Relaxed structures from a DFT study of the aqueous oxidation of the Si-Si bond of SiF2-Si on an edge of a ten-atom cage cut from silicon and capped with H, as on a (100) face (a cluster model of silicon) by peracetic acid with HF; 3 further explicit waters, its parts already together, multistep oxidation

They can include metastable forms and fragments. Learned potentials proposed many of the starting structures.

The reactants' complex (2 C, 3 F, 25 H, 6 O and 10 Si atoms, singlet), relaxed in B3LYP-D4 in a continuum of water:
46
pbc="F F F"
F -0.614 0.214 -2.269
Si -0.806 1.025 -0.872
F -1.589 2.352 -1.475
Si 1.11 1.96 0.112
Si 0.247 3.821 1.267
Si -1.379 3.143 2.822
Si -0.359 1.68 4.351
Si 0.462 -0.205 3.214
Si 2.086 0.53 1.688
Si -1.392 -1.266 2.244
Si -2.37 0.138 0.643
Si -3.171 2.037 1.777
O 2.346 -1.536 -1.793
O 2.545 -0.205 -2.272
C 2.107 -0.019 -3.533
C 2.31 1.403 -3.954
O 1.604 -0.895 -4.211
F 0.396 -1.21 -0.23
O 0.251 -3.221 -3.569
O -1.095 -5.064 0.037
O -0.988 -2.858 -1.349
H 2.075 2.429 -0.919
H 1.344 4.51 2.003
H -0.337 4.797 0.306
H -1.898 4.342 3.545
H 0.753 2.387 5.047
H -1.347 1.26 5.384
H 1.095 -1.125 4.206
H 2.841 -0.588 1.071
H 3.068 1.343 2.466
H -2.398 -1.446 3.333
H -1.077 -2.619 1.724
H -3.481 -0.533 -0.093
H -4.156 1.63 2.818
H -3.859 2.959 0.833
H 1.583 -1.396 -1.135
H 3.083 1.9 -3.354
H 1.354 1.931 -3.806
H 2.564 1.43 -5.022
H -0.402 -2.154 -0.832
H -0.525 -3.029 -2.248
H 0.794 -2.415 -3.736
H -0.29 -5.602 -0.041
H -1.14 -4.821 0.977
H -1.004 -3.721 -0.821
H -0.341 -3.293 -4.333

The products' complex (2 C, 3 F, 25 H, 6 O and 10 Si atoms, singlet), relaxed in B3LYP-D4 in a continuum of water:
46
pbc="F F F"
F 1.395 1.416 -0.034
Si 0.262 1.277 -1.376
F -0.777 1.27 -2.737
Si 1.443 -0.591 -2.16
Si 0.308 -1.51 -3.99
Si -1.807 -2.257 -3.297
Si -1.464 -4 -1.758
Si -0.405 -3.157 0.163
Si 1.656 -2.245 -0.504
Si -1.952 -1.699 1.165
Si -2.378 0.157 -0.211
Si -3.166 -0.628 -2.284
O -0.999 1.093 -0.297
O 2.254 1.596 3.38
C 1.622 0.539 3.3
C 1.532 -0.455 4.416
O 0.972 0.178 2.215
F 0.628 2.861 -1.71
O 2.444 4.241 -0.101
O 1.385 3.739 2.174
O -1.011 3.018 1.714
H 2.825 -0.182 -2.552
H 1.037 -2.693 -4.532
H 0.184 -0.522 -5.097
H -2.55 -2.799 -4.474
H -2.765 -4.621 -1.382
H -0.622 -5.058 -2.385
H -0.135 -4.284 1.105
H 2.426 -1.741 0.664
H 2.432 -3.38 -1.083
H -1.539 -1.297 2.535
H -3.232 -2.457 1.284
H -3.423 1.019 0.406
H -3.506 0.473 -3.224
H -4.445 -1.321 -1.941
H -1.003 2.345 0.995
H 2.085 -1.362 4.123
H 1.957 -0.043 5.338
H 0.482 -0.746 4.568
H 1.856 3.786 -0.737
H 2.402 5.182 -0.333
H 1.838 3.951 1.274
H 0.402 3.487 1.974
H 1.808 2.91 2.568
H 1.131 0.78 1.439
H -1.59 3.729 1.399

An intermediate (2 C, 3 F, 25 H, 6 O and 10 Si atoms, singlet), relaxed in B3LYP-D4 in a continuum of water:
46
pbc="F F F"
F 0.285 -2.504 -0.186
Si -0.495 -0.917 -0.184
F -1.894 -1.725 0.3
Si -0.155 -0.557 -2.479
Si 0.076 1.756 -2.818
Si 1.776 2.618 -1.443
Si 3.786 1.555 -2.033
Si 3.601 -0.757 -1.663
Si 1.88 -1.585 -3.033
Si 3.199 -1.092 0.629
Si 1.189 -0.043 1.236
Si 1.422 2.256 0.851
O -1.305 0.655 0.176
O -2.535 0.831 -0.59
C -3.398 1.656 0.005
C -4.597 1.902 -0.86
O -3.216 2.156 1.104
F -0.534 -2.875 3.805
O 0.503 -4.015 1.99
O -2.443 -1.415 2.904
O -2.093 1.006 3.301
H -1.251 -1.103 -3.332
H -1.203 2.475 -2.572
H 0.468 2.026 -4.232
H 1.912 4.083 -1.7
H 4.096 1.814 -3.468
H 4.91 2.108 -1.224
H 4.888 -1.416 -2.039
H 1.779 -3.064 -2.896
H 2.249 -1.296 -4.45
H 3.164 -2.547 0.943
H 4.344 -0.504 1.382
H 0.889 -0.307 2.674
H 0.239 3.018 1.336
H 2.615 2.792 1.571
H 0.057 -4.861 1.823
H -4.56 2.949 -1.199
H -4.62 1.237 -1.732
H -5.504 1.771 -0.252
H -1.698 -1.962 3.302
H -0.079 -3.383 2.995
H 0.42 -3.49 1.155
H -2.383 -1.548 1.926
H -2.259 -0.371 3.093
H -1.154 1.221 3.423
H -2.369 1.453 2.461

The reactants' complex (2 C, 3 F, 25 H, 6 O and 10 Si atoms, singlet), relaxed in B3LYP-D4 in a continuum of water:
46
pbc="F F F"
F 0.498 -0.906 -0.764
Si -0.544 0.338 -0.565
F -1.279 0.426 -2.019
Si 0.702 2.281 -0.143
Si -0.785 4.03 0.35
Si -2.154 3.435 2.161
Si -0.824 2.918 4.025
Si 0.607 1.127 3.519
Si 2.007 1.743 1.735
Si -0.683 -0.757 2.965
Si -2.058 -0.264 1.124
Si -3.453 1.569 1.578
O 1.784 -2.835 -3.453
O 2.668 -2.098 -2.598
C 2.612 -0.765 -2.825
C 3.615 -0.062 -1.961
O 1.873 -0.26 -3.64
F 1.34 -4.806 -1.826
O -0.937 -1.927 -3.778
O -0.078 -3.734 -0.27
O -2.178 -3.264 -1.751
H 1.542 2.592 -1.332
H 0.01 5.242 0.687
H -1.615 4.329 -0.849
H -3.059 4.576 2.483
H -0.02 4.11 4.412
H -1.698 2.553 5.174
H 1.45 0.805 4.707
H 2.932 0.63 1.391
H 2.818 2.928 2.127
H -1.529 -1.142 4.127
H 0.198 -1.906 2.619
H -2.837 -1.456 0.683
H -4.36 1.207 2.701
H -4.283 1.869 0.38
H 1.629 -3.637 -2.871
H 3.801 -0.606 -1.026
H 3.255 0.954 -1.754
H 4.561 0.008 -2.523
H -1.778 -2.759 -2.507
H -0.928 -3.539 -0.784
H -1.032 -0.995 -3.525
H 0.308 -2.861 -0.086
H 0.695 -4.324 -1.092
H -2.811 -2.656 -1.34
H 0.018 -2.114 -3.666

The products' complex (2 C, 3 F, 25 H, 6 O and 10 Si atoms, singlet), relaxed in B3LYP-D4 in a continuum of water:
46
pbc="F F F"
F -0.188 -2.817 0.233
Si -0.495 -1.47 -0.615
F -2.112 -1.452 -0.666
Si 0.415 -1.54 -2.749
Si -0.085 0.511 -3.784
Si 1.158 2.303 -2.908
Si 3.445 1.775 -2.963
Si 3.862 -0.114 -1.634
Si 2.719 -1.949 -2.549
Si 3.221 0.321 0.583
Si 0.985 1.033 0.727
Si 0.55 2.841 -0.705
O -0.024 -0.228 0.283
O -2.015 2.725 2.423
C -2.584 1.728 2.001
C -3.331 1.681 0.696
O -2.539 0.604 2.711
F -2.721 -3.544 3.177
O -0.405 -2.934 3.144
O -3.747 -1.468 1.74
O -0.403 -0.484 4.182
H -0.262 -2.664 -3.453
H -1.545 0.768 -3.653
H 0.238 0.369 -5.23
H 0.901 3.486 -3.78
H 3.87 1.503 -4.364
H 4.232 2.932 -2.453
H 5.32 -0.433 -1.656
H 2.919 -3.169 -1.72
H 3.247 -2.215 -3.915
H 3.418 -0.889 1.429
H 4.074 1.418 1.118
H 0.652 1.366 2.132
H -0.885 3.223 -0.637
H 1.376 3.996 -0.255
H -0.13 -2.887 2.212
H -2.779 1.036 -0.005
H -4.327 1.238 0.84
H -3.418 2.689 0.274
H -3.433 -2.248 2.249
H -1.712 -3.292 3.167
H -0.341 -2 3.501
H -3.406 -1.601 0.84
H -3.029 -0.185 2.291
H -1.097 0.011 3.696
H 0.412 0.023 4.044
